Calculated properties

MgCoNi2N (space group P4/mmm), neutral N vacancy, 30-atom cell by r2SCAN meta-GGA => density of states within about 0.4 eV of the Fermi level 0.470 states/eV per atom, spin polarisation near the Fermi level -41.79 %, net spin moment of the cell 10.85 μB, largest spin moment on one atom 1.643 μB
AlAu5Mg4 (space group P4/mmm), neutral vacancy on the aluminum sublattice (VAl), cell size N_atoms = 40 by DFT (PBEsol) => density of states within about 0.4 eV of the Fermi level 0.271 states/eV per atom
ScSe2Y (space group P4/mmm) by r2SCAN+SOC => density of states within about 0.4 eV of the Fermi level 0.602 states/eV per atom
CuMgPd2 (space group C2/m) by WC => density of states within about 0.4 eV of the Fermi level 0.238 states/eV per atom